Calculated properties

We ran r2SCAN+rVV10 on wurtzite AlN with 33.3% Gd on the cation sublattice ((0001) thin film, +2% epitaxial strain, one Al32Gd16N48 SQS supercell, lowest unconstrained path found for ferroelectric switching of 48 f.u.) (remark: not checked against measurements) and found that its polarisation switching barrier is 31.2 meV per formula unit.

We ran LDA on polar o-Hf0.5Zr0.5O2 with 6.25% of the cations replaced by Sc and 1.56% of the O sites left vacant as compensation (Hf15Zr15Sc2O63 SQS (one configuration), (111) film strained biaxially by +3%, collective polarization reversal, anions crossing the cation planes, Pbcm-mediated) (remark: not checked against measurements) and found that its polarisation switching barrier is 168.3 meV per formula unit, its energy offset of the reversed-polarization state from the starting state, without dopant migration is -6.7 meV per formula unit and its spontaneous polarisation along c, taken as half the switched charge is 72.7 μC cm⁻².

We ran LDA on wurtzite Al0.75Sc0.25N with 8.33% La on the cation sublattice ((0001) thin film, -3% epitaxial strain, one Al32Sc12La4N48 SQS supercell, lowest unconstrained path found for ferroelectric switching of 48 f.u.) (remark: not checked against measurements) and found that its polarisation switching barrier is 60.2 meV per formula unit.

When Pca21-phase Hf0.5Zr0.5O2 with aluminum on 6.25% of its cation sites, 1.56% of its O sites vacant to compensate and a further 1.56% vacant without compensation (σ = 0, Hf15Zr15Al2O62 SQS (one configuration), homogeneous P reversal through P4_2/nmc) is calculated with r2SCAN (remark: not checked against measurements; the tetragonal structure is distorted), the polarisation switching barrier is 60.5 meV per formula unit, the energy offset of the reversed-polarization state from the starting state, without dopant migration is 53.8 meV per formula unit and the spontaneous polarisation along c, taken as half the switched charge is 47.7 μC cm⁻².

We ran r2SCAN on HfO2 (polar orthorhombic, No. 29) doped with Gd and Nb on 12.5% and 12.5% of the cation sites respectively (0 GPa, one Hf24Gd4Nb4O64 quasirandom supercell, lowest of the unconstrained ferroelectric switching paths found, 32 formula units) (remark: not checked against measurements) and found that its polarisation switching barrier is 23.1 meV per formula unit.

We ran r2SCAN+rVV10 on magnesium- and molybdenum-codoped wurtzite AlN, with 25% and 8.33% of cation sites occupied, respectively (0 GPa, one Al32Mg12Mo4N48 quasirandom supercell, lowest of the unconstrained ferroelectric switching paths found, 48 formula units) (remark: not checked against measurements; may be too low) and found that its polarisation switching barrier is 78.8 meV per formula unit.

When the wurtzite polymorph of GaN with 4.17 vacancies per 100 cation sites charge-balanced by 4.17 vacancies per 100 N sites (stress-free Ga46N46 supercell, lowest-barrier unconstrained polarization reversal pathway found in 48 f.u.) is calculated with r2SCAN+rVV10 (remark: not checked against measurements), the polarisation switching barrier is 88.9 meV per formula unit.

When ZrO2 (polar orthorhombic, No. 29) doped with In and Ta on 6.25% and 6.25% of the cation sites respectively (stress-free, one SQS (Zr28In2Ta2O64), homogeneous switching, polar layers become spacers and spacers become polar) is calculated with HSE06 on r2SCAN+rVV10 geometries (remark: not checked against measurements; may be too low, as this method's own top may lie elsewhere; another path to the same state is lower), the polarisation switching barrier is 35.0 meV per formula unit.

We ran PBEsol on polar o-ZrO2 with 6.25% of the cations replaced by Al and 1.56% of the O sites left vacant as compensation ((001) film, -3% biaxial strain, Zr30Al2O63 SQS cell, homogeneous polarization switching via the tetragonal phase) (remark: not checked against measurements) and found that its polarisation switching barrier is 55.6 meV per formula unit, its energy offset of the reversed-polarization state from the starting state, without dopant migration is 41.6 meV per formula unit and its spontaneous polarisation along c, taken as half the switched charge is 53.7 μC cm⁻².

We ran PBEsol on Hf0.5Zr0.5O2 (polar orthorhombic, No. 29) doped with Lu and Ta on 3.12% and 3.12% of the cation sites respectively (stress-free, one SQS (Hf15Zr15LuTaO64), homogeneous switching, polar layers become spacers and spacers become polar) (remark: not checked against measurements; another path to the same state is lower) and found that its polarisation switching barrier is 91.6 meV per formula unit.

When Al0.67Sc0.33N (wurtzite), Ti content 6.25% of cation sites, compensating cation vacancies 2.08% of cation sites (0 GPa, one Al28Sc16Ti3N48 quasirandom supercell, spatially uniform +P to −P switching through P6_3/mmc) is calculated with LDA (remark: not checked against measurements), the polarisation switching barrier is 14.9 meV per formula unit, the energy offset of the reversed-polarization state from the starting state, without dopant migration is 10.7 meV per formula unit and the spontaneous polarisation along c, taken as half the switched charge is 78.0 μC cm⁻².

When ZrO2 (polar orthorhombic, No. 29) doped with Y and Nb on 6.25% and 6.25% of the cation sites respectively ((001) thin film, -2% epitaxial strain, one Zr28Y2Nb2O64 SQS supercell, lowest unconstrained path found for ferroelectric switching of 32 f.u.) is calculated with PBEsol (remark: not checked against measurements; the path passes a structure below both polar states), the polarisation switching barrier is 27.6 meV per formula unit.

When polar o-HfO2 with 3.12% of the cations replaced by Mg and 1.56% of the O sites left vacant as compensation ((001) thin film, 0% epitaxial strain, one Hf31MgO63 SQS supercell, lowest unconstrained path found for ferroelectric switching of 32 f.u.) is calculated with PBEsol (remark: not checked against measurements; the path passes a structure below both polar states), the polarisation switching barrier is 30.8 meV per formula unit.

When zinc- and hafnium-codoped wurtzite GaN, with 25% and 25% of cation sites occupied, respectively (0 GPa, one Ga24Zn12Hf12N48 quasirandom supercell, lowest of the unconstrained ferroelectric switching paths found, 48 formula units) is calculated with HSE06 on r2SCAN+rVV10 geometries (remark: not checked against measurements), the polarisation switching barrier is 68.6 meV per formula unit.

We ran PBEsol on polar o-Hf0.5Zr0.5O2 with 3.12% of the cations replaced by Ca and 1.56% of the O sites left vacant as compensation (Zr16Hf15CaO63 SQS (one configuration), (111) film strained biaxially by -2%, collective polarization reversal, anions crossing the cation planes, Pbcm-mediated) (remark: not checked against measurements) and found that its polarisation switching barrier is 137.1 meV per formula unit, its energy offset of the reversed-polarization state from the starting state, without dopant migration is 1.6 meV per formula unit and its spontaneous polarisation along c, taken as half the switched charge is 64.5 μC cm⁻².

We ran r2SCAN on wurtzite GaN with 50% Sc on the cation sublattice ((0001) thin film, 0% epitaxial strain, one Ga24Sc24N48 SQS supercell, lowest unconstrained path found for ferroelectric switching of 48 f.u.) (remark: not checked against measurements) and found that its polarisation switching barrier is 64.6 meV per formula unit.

When HfO2 (polar orthorhombic, No. 29) doped with Lu and Ta on 12.5% and 12.5% of the cation sites respectively (σ = 0, Hf24Lu4Ta4O64 SQS (one configuration), homogeneous P reversal through P4_2/nmc) is calculated with PBEsol (remark: not checked against measurements), the polarisation switching barrier is 66.2 meV per formula unit, the energy offset of the reversed-polarization state from the starting state, without dopant migration is -1.3 meV per formula unit and the spontaneous polarisation along c, taken as half the switched charge is 54.3 μC cm⁻².

We ran HSE06 on r2SCAN+rVV10 geometries on wurtzite AlN with In on 33.3% of the cation sites ((0001) film at -1% biaxial strain, one quasi-random Al32In16N48 cell, lowest unconstrained path found for polarization reversal in 48 formula units) (remark: not checked against measurements) and found that its polarisation switching barrier is 89.8 meV per formula unit.

We ran r2SCAN+rVV10 on polar orthorhombic (Pca21) ZrO2 with Sc on 3.12% of the cation sites and Nb on 3.12% of the cation sites (stress-free, one quasi-random Zr30ScNbO64 cell, lowest unconstrained path found for polarization reversal in 32 formula units) (remark: not checked against measurements) and found that its polarisation switching barrier is 37.4 meV per formula unit.

When wurtzite AlN with In on 16.7% of the cation sites ((0001) film at -2% biaxial strain, one quasi-random Al40In8N48 cell, uniform polarization reversal through the layered hexagonal structure) is calculated with PBEsol (remark: not checked against measurements), the polarisation switching barrier is 628.6 meV per formula unit, the energy offset of the reversed-polarization state from the starting state, without dopant migration is 0.3 meV per formula unit and the spontaneous polarisation along c, taken as half the switched charge is 139.5 μC cm⁻².

When wurtzite Al0.75Sc0.25N with Zn on 2.08% of the cation sites and O on 2.08% of the anion sites (stress-free, one quasi-random Al35Sc12ZnN47O cell, lowest unconstrained path found for polarization reversal in 48 formula units) is calculated with r2SCAN+rVV10 (remark: not checked against measurements), the polarisation switching barrier is 77.8 meV per formula unit.

We ran PBEsol on zinc- and titanium-codoped wurtzite AlN, with 16.7% and 16.7% of cation sites occupied, respectively (0 GPa, one Al32Zn8Ti8N48 quasirandom supercell, lowest of the unconstrained ferroelectric switching paths found, 48 formula units) (remark: not checked against measurements) and found that its polarisation switching barrier is 81.8 meV per formula unit.

When Pca2₁ ZrO2 with 3.12% Ce on the cation sites (stress-free, one Zr31CeO64 SQS, homogeneous ferroelectric reversal, oxygen shifting across the cation planes via the Pbcm phase) is calculated with r2SCAN+rVV10 (remark: not checked against measurements), the polarisation switching barrier is 128.7 meV per formula unit, the energy offset of the reversed-polarization state from the starting state, without dopant migration is -0.1 meV per formula unit and the spontaneous polarisation along c, taken as half the switched charge is 67.2 μC cm⁻².

We ran PBEsol on polar o-ZrO2 with 3.12% of the cations replaced by Ca and 1.56% of the O sites left vacant as compensation ((111) film, -1% biaxial strain, Zr31CaO63 SQS cell, homogeneous polarization switching via the tetragonal phase) (remark: not checked against measurements) and found that its polarisation switching barrier is 33.5 meV per formula unit, its energy offset of the reversed-polarization state from the starting state, without dopant migration is 15.7 meV per formula unit and its spontaneous polarisation along c, taken as half the switched charge is 51.1 μC cm⁻².

When polar orthorhombic (Pca21) Hf0.5Zr0.5O2 with Ge on 6.25% of the cation sites ((001) film at -3% biaxial strain, one quasi-random Hf15Zr15Ge2O64 cell, uniform polarization reversal through the tetragonal structure) is calculated with r2SCAN+rVV10 (remark: not checked against measurements), the polarisation switching barrier is 73.5 meV per formula unit, the energy offset of the reversed-polarization state from the starting state, without dopant migration is 12.0 meV per formula unit and the spontaneous polarisation along c, taken as half the switched charge is 57.4 μC cm⁻².

We ran HSE06 on r2SCAN+rVV10 geometries on ZrO2 (polar orthorhombic, No. 29) doped with Al and Ta on 6.25% and 6.25% of the cation sites respectively (stress-free, one Zr28Al2Ta2O64 SQS, homogeneous ferroelectric reversal, oxygen shifting across the cation planes via the Pbcm phase) (remark: not checked against measurements) and found that its polarisation switching barrier is 160.4 meV per formula unit.

We ran r2SCAN+rVV10 on HfO2 (polar orthorhombic, No. 29) doped with Sc and Nb on 12.5% and 12.5% of the cation sites respectively (σ = 0, Hf24Sc4Nb4O64 SQS (one configuration), homogeneous P reversal through P4_2/nmc) (remark: not checked against measurements) and found that its polarisation switching barrier is 74.3 meV per formula unit, its energy offset of the reversed-polarization state from the starting state, without dopant migration is -0.8 meV per formula unit and its spontaneous polarisation along c, taken as half the switched charge is 55.4 μC cm⁻².

When polar orthorhombic (Pca21) Hf0.5Zr0.5O2 with In on 12.5% of the cation sites and Nb on 12.5% of the cation sites (stress-free, one quasi-random Hf12Zr12In4Nb4O64 cell, uniform polarization reversal with the polar and spacer layers swapping roles) is calculated with HSE06 on r2SCAN+rVV10 geometries (remark: not checked against measurements; may be too low, as this method's own top may lie elsewhere; another path to the same state is lower), the polarisation switching barrier is 17.1 meV per formula unit.

When polar orthorhombic (Pca21) ZrO2 with Gd on 6.25% of the cation sites and compensating vacancies on 1.56% of the O sites ((111) film at -2% biaxial strain, one quasi-random Zr30Gd2O63 cell, uniform polarization reversal with oxygen crossing the cation planes, through Pbcm) is calculated with r2SCAN+rVV10 (remark: not checked against measurements; the polar phase is strongly distorted), the polarisation switching barrier is 140.7 meV per formula unit, the energy offset of the reversed-polarization state from the starting state, without dopant migration is 33.9 meV per formula unit, the spontaneous polarisation along c, taken as half the switched charge is 74.8 μC cm⁻² and the spontaneous polarization along the film normal is 44.5 μC cm⁻².

When polar o-ZrO2 with 3.12% of the cations replaced by Mg and 1.56% of the O sites left vacant as compensation ((001) thin film, -2% epitaxial strain, one Zr31MgO63 SQS supercell, lowest unconstrained path found for ferroelectric switching of 32 f.u.) is calculated with PBEsol (remark: not checked against measurements; the path passes a structure below both polar states), the polarisation switching barrier is 25.8 meV per formula unit.

We ran r2SCAN+rVV10 on polar orthorhombic (Pca21) HfO2 with Sr on 3.12% of the cation sites and compensating vacancies on 1.56% of the O sites ((001) film at 0% biaxial strain, one quasi-random Hf31SrO63 cell, uniform polarization reversal with the polar and spacer layers swapping roles) (remark: not checked against measurements; the band's highest image may be no saddle) and found that its polarisation switching barrier is 76.9 meV per formula unit.

When polar o-ZrO2 with 12.5% of the cations replaced by Lu and 3.12% of the O sites left vacant as compensation (σ = 0, Zr28Lu4O62 SQS (one configuration), homogeneous P reversal through P4_2/nmc) is calculated with r2SCAN+rVV10 (remark: not checked against measurements; the path passes a structure below both polar states), the polarisation switching barrier is 9.5 meV per formula unit.